Computed values

Compound	System	Theory	Remark	Work of separation at the weakest cut [J/m2]
the fcc Rh(111) / 3.6 Cl atoms per nm² / fcc Rh(111) junction	listed from the bottom up, close-packed rows parallel, the two leads aligned	DFT-PBEsol	the same calculation in r2SCAN missed its lab check; an idealized interface	2.99